DFT results

With HSE06, we obtain for Pd incorporated on the Hf sublattice in HZO [Cmmm, #65] (remark: a charge may not be stable) an E_ZPL (electron capture, initial charge -1) of 2.88 eV, a Franck–Condon relaxation energy on electron trapping by the -1 charge state of 1.31 eV, an average phonon energy for electron capture in charge state -1 of 74 meV, a lower-bound estimate of the Huang–Rhys parameter S for electron trapping in charge state -1 of 17.6, a classical energy barrier to non-radiative electron capture by the defect in charge state -1 of 0.47 eV and an emission peak energy for radiative electron capture in charge state -1 of 1.57 eV.